DFT results

At the HSE06 hybrid DFT level, BaInAl₂Ge [Imm2, orthorhombic] shows a density of states within about 0.2 eV of the Fermi energy of 0.279 states/eV per atom.
At the HSE06 hybrid DFT level, Lu₂Sn [P6₃/mmc, hexagonal] shows a density of states within about 0.2 eV of the Fermi energy of 1.082 states/eV per atom.
At the r2SCAN meta-GGA level, InB3AsSb3 [P3m1] shows a density of states within about 0.2 eV of the Fermi energy of 0.250 states/eV per atom.
According to DFT (PBEsol), SrZn [R3̄m, rhombohedral] has a density of states within about 0.2 eV of the Fermi energy of 0.880 states/eV per atom, a mean Fermi velocity ⟨vF⟩ of 3.541 10⁵ m/s, a polarization-averaged intraband plasma energy of 3.582 eV, an ab-plane unscreened plasma frequency of 3.662 eV, an unscreened plasma frequency along c of 3.416 eV and a direction-averaged ρλ of 19.11 10⁻¹⁶ Ω m².
According to DFT (PBEsol), Lu₃Zn₂Ga [P4/mmm, tetragonal] has a density of states within about 0.2 eV of the Fermi energy of 0.741 states/eV per atom, a G_VRH of 40.55 GPa, a modulus of elasticity (Hill average) of 103.3 GPa, a c11 of 104.3 GPa, a c12 of 58.40 GPa and a c13 of 64.04 GPa.
According to r2SCAN meta-GGA, TaAgPtNi [I-4m2] has a density of states within about 0.2 eV of the Fermi energy of 0.775 states/eV per atom, a mean Fermi velocity ⟨vF⟩ of 2.651 10⁵ m/s, a polarization-averaged intraband plasma energy of 3.659 eV, an ab-plane unscreened plasma frequency of 4.295 eV, an unscreened plasma frequency along c of 1.813 eV and a direction-averaged ρλ of 12.62 10⁻¹⁶ Ω m².
According to HSE06 hybrid DFT, BaSi₂ [P6/mmm, hexagonal] has a density of states within about 0.2 eV of the Fermi energy of 0.500 states/eV per atom and a mean Fermi velocity ⟨vF⟩ of 6.933 10⁵ m/s.
According to HSE06 hybrid DFT, ErFe₂Si₂ [I4/mmm, tetragonal] (+1% biaxial strain parallel to (001)) (remark: doubtful) has a density of states within about 0.2 eV of the Fermi energy of 0.234 states/eV per atom.
According to r2SCAN meta-GGA, V₂AlC [R3m, rhombohedral] has a density of states within about 0.2 eV of the Fermi energy of 0.528 states/eV per atom, a mean Fermi velocity ⟨vF⟩ of 3.327 10⁵ m/s, a polarization-averaged intraband plasma energy of 4.188 eV, an ab-plane unscreened plasma frequency of 4.882 eV, an unscreened plasma frequency along c of 2.224 eV and a direction-averaged ρλ of 10.98 10⁻¹⁶ Ω m².
At the SCAN level, Ru₃Si₂ [P3̄m1, trigonal] shows a density of states within about 0.2 eV of the Fermi energy of 0.971 states/eV per atom.
At the HSE06 hybrid DFT level, BaCuGe2 [R-3m] (on the lattice of BaPdGe2) (remark: doubtful: the average over energy may be far from the value at the Fermi level itself, and can even change the other way) shows a density of states within about 0.2 eV of the Fermi energy of 0.416 states/eV per atom.
At the r2SCAN meta-GGA level, Li₅Cu [P4/mmm, tetragonal] shows a density of states within about 0.2 eV of the Fermi energy of 0.398 states/eV per atom.